monoclinic Ca₃Al₂P₄ (calcium aluminum phosphide) (No. 15)
functional: derived from AMSET without the carriers' screening of phonons (r²SCAN's bands fitted to HSE06's, with spin-orbit coupling), and from the phonons' Boltzmann equation (r²SCAN+rVV10)
p-type zT_max at 600 K with κ_lat extrapolated from 300 K: 0.132

Li2ZnGeTe4 (I-4)
functional: derived from AMSET without the carriers' screening of phonons (r²SCAN's bands fitted to HSE06's, with spin-orbit coupling), and from the phonons' Boltzmann equation (r²SCAN+rVV10)
p-type zT_max at 600 K with κ_lat extrapolated from 300 K: 0.322

monoclinic Cu₂SiSe₃ (No. 9)
functional: derived from AMSET without the carriers' screening of phonons (r²SCAN's bands fitted to HSE06's, with spin-orbit coupling), and from the phonons' Boltzmann equation (r²SCAN)
p-type zT_max at 600 K with κ_lat extrapolated from 300 K: 0.6

monoclinic Sr₃Al₂As₄ (strontium aluminum arsenide) (No. 15)
functional: derived from AMSET without the carriers' screening of phonons (r²SCAN's bands fitted to HSE06's, with spin-orbit coupling), and from the phonons' Boltzmann equation (r²SCAN+rVV10)
p-type zT_max at 600 K with κ_lat extrapolated from 300 K: 0.195

tetragonal CuHg₂AlS₄ (copper mercury aluminum sulfide) (No. 82)
functional: derived from AMSET without the carriers' screening of phonons (r²SCAN's bands fitted to HSE06's, with spin-orbit coupling), and from the phonons' Boltzmann equation (r²SCAN)
p-type zT_max at 600 K with κ_lat extrapolated from 300 K: 1.097

MgCdTeSe (R3m)
functional: derived from AMSET without the carriers' screening of phonons (r²SCAN's bands fitted to HSE06's, with spin-orbit coupling), and from the phonons' Boltzmann equation (r²SCAN+rVV10)
p-type zT_max at 600 K with κ_lat extrapolated from 300 K: 0.129

monoclinic CsPN₂ (No. 15)
functional: derived from AMSET without the carriers' screening of phonons (r²SCAN's bands fitted to HSE06's, with spin-orbit coupling), and from the phonons' Boltzmann equation (r²SCAN)
p-type zT_max at 600 K with κ_lat extrapolated from 300 K: 0.0196

BiScS3 (Pnma), temperature: 600, bands: hse06, carriers: holes, doping: 19
functional: derived from AMSET without the carriers' screening of phonons (r²SCAN's bands fitted to HSE06's, with spin-orbit coupling), and from the phonons' Boltzmann equation (r²SCAN+rVV10)
p-type zT_max at 600 K with κ_lat extrapolated from 300 K: 0.168

monoclinic ZnBe₂Te₃ (zinc beryllium telluride) (No. 9)
functional: derived from AMSET without the carriers' screening of phonons (r²SCAN's bands fitted to HSE06's, with spin-orbit coupling), and from the phonons' Boltzmann equation (r²SCAN+rVV10)
p-type zT_max at 600 K with κ_lat extrapolated from 300 K: 0.104

tetragonal BeCdGe₂P₄ (No. 82)
functional: derived from AMSET without the carriers' screening of phonons (r²SCAN's bands fitted to HSE06's, with spin-orbit coupling), and from the phonons' Boltzmann equation (r²SCAN+rVV10)
p-type zT_max at 600 K with κ_lat extrapolated from 300 K: 0.22

BaPo (Fm-3m)
functional: derived from AMSET without the carriers' screening of phonons (r²SCAN's bands fitted to HSE06's, with spin-orbit coupling), and from the phonons' Boltzmann equation (r²SCAN)
p-type zT_max at 600 K with κ_lat extrapolated from 300 K: 0.1114

CuPt-ordered Ga₀.₅Al₀.₅As
functional: derived from AMSET without the carriers' screening of phonons (r²SCAN's bands fitted to HSE06's, with spin-orbit coupling), and from the phonons' Boltzmann equation (r²SCAN+rVV10)
p-type zT_max at 600 K with κ_lat extrapolated from 300 K: 0.085

monoclinic Na₅SiAs₃ (No. 14)
functional: derived from AMSET without the carriers' screening of phonons (r²SCAN's bands fitted to HSE06's, with spin-orbit coupling), and from the phonons' Boltzmann equation (r²SCAN)
p-type zT_max at 600 K with κ_lat extrapolated from 300 K: 0.323

half-Heusler ScNiSb (No. 216)
functional: derived from AMSET without the carriers' screening of phonons (r²SCAN's bands fitted to HSE06's, with spin-orbit coupling), and from the phonons' Boltzmann equation (r²SCAN)
p-type zT_max at 600 K with κ_lat extrapolated from 300 K: 0.353

monoclinic Sc₃InS₆ (scandium indium sulfide) (No. 15), temperature: 300
functional: derived from AMSET without the carriers' screening of phonons (r²SCAN's bands fitted to HSE06's, with spin-orbit coupling), and from the phonons' Boltzmann equation (r²SCAN+rVV10)
p-type zT_max at 600 K with κ_lat extrapolated from 300 K: 0.264

monoclinic GaAl₂N₃ (gallium aluminum nitride) (No. 8)
functional: derived from AMSET without the carriers' screening of phonons (r²SCAN's bands fitted to HSE06's, with spin-orbit coupling), and from the phonons' Boltzmann equation (r²SCAN)
p-type zT_max at 600 K with κ_lat extrapolated from 300 K: 0.0091

monoclinic ordered ZnTe₀.₅S₀.₅ (No. 8)
functional: derived from AMSET without the carriers' screening of phonons (r²SCAN's bands fitted to HSE06's, with spin-orbit coupling), and from the phonons' Boltzmann equation (r²SCAN)
p-type zT_max at 600 K with κ_lat extrapolated from 300 K: 0.126

cubic RhSbTe (No. 198)
functional: derived from AMSET without the carriers' screening of phonons (r²SCAN's bands fitted to HSE06's, with spin-orbit coupling), and from the phonons' Boltzmann equation (r²SCAN)
p-type zT_max at 600 K with κ_lat extrapolated from 300 K: 0.71

ZrOTe (P4/nmm)
functional: derived from AMSET without the carriers' screening of phonons (r²SCAN's bands fitted to HSE06's, with spin-orbit coupling), and from the phonons' Boltzmann equation (r²SCAN+rVV10)
p-type zT_max at 600 K with κ_lat extrapolated from 300 K: 0.17

monoclinic La₂N₂S (No. 15)
functional: derived from AMSET without the carriers' screening of phonons (r²SCAN's bands fitted to HSE06's, with spin-orbit coupling), and from the phonons' Boltzmann equation (r²SCAN+rVV10)
p-type zT_max at 600 K with κ_lat extrapolated from 300 K: 0.287

Y2O2(O2) (C2/m)
functional: derived from AMSET without the carriers' screening of phonons (r²SCAN's bands fitted to HSE06's, with spin-orbit coupling), and from the phonons' Boltzmann equation (r²SCAN)
p-type zT_max at 600 K with κ_lat extrapolated from 300 K: 0.0254

orthorhombic ordered Hg₀.₂₅Zn₀.₇₅S (No. 31)
functional: derived from AMSET without the carriers' screening of phonons (r²SCAN's bands fitted to HSE06's, with spin-orbit coupling), and from the phonons' Boltzmann equation (r²SCAN)
p-type zT_max at 600 K with κ_lat extrapolated from 300 K: 0.234

orthorhombic ZnAlSbTe (No. 31), temperature: 300
functional: derived from AMSET without the carriers' screening of phonons (r²SCAN's bands fitted to HSE06's, with spin-orbit coupling), and from the phonons' Boltzmann equation (r²SCAN+rVV10)
p-type zT_max at 600 K with κ_lat extrapolated from 300 K: 0.131

orthorhombic In₂Te₂S (No. 44)
functional: derived from AMSET without the carriers' screening of phonons (r²SCAN's bands fitted to HSE06's, with spin-orbit coupling), and from the phonons' Boltzmann equation (r²SCAN+rVV10)
p-type zT_max at 600 K with κ_lat extrapolated from 300 K: 0.271

tetragonal ordered Mg₀.₅Hg₀.₅Te (No. 122), temperature: 300
functional: derived from AMSET without the carriers' screening of phonons (r²SCAN's bands fitted to HSE06's, with spin-orbit coupling), and from the phonons' Boltzmann equation (r²SCAN+rVV10)
p-type zT_max at 600 K with κ_lat extrapolated from 300 K: 0.895

cubic MgTe (magnesium telluride) (No. 216)
functional: derived from AMSET without the carriers' screening of phonons (r²SCAN's bands fitted to HSE06's, with spin-orbit coupling), and from the phonons' Boltzmann equation (r²SCAN)
p-type zT_max at 600 K with κ_lat extrapolated from 300 K: 0.061

monoclinic Mg₂NbN₃ (magnesium niobium nitride) (No. 15)
functional: derived from AMSET without the carriers' screening of phonons (r²SCAN's bands fitted to HSE06's, with spin-orbit coupling), and from the phonons' Boltzmann equation (r²SCAN)
p-type zT_max at 600 K with κ_lat extrapolated from 300 K: 0.0167

IrTe6Cl3 (R-3c)
functional: derived from AMSET without the carriers' screening of phonons (r²SCAN's bands fitted to HSE06's, with spin-orbit coupling), and from the phonons' Boltzmann equation (r²SCAN+rVV10)
p-type zT_max at 600 K with κ_lat extrapolated from 300 K: 0.228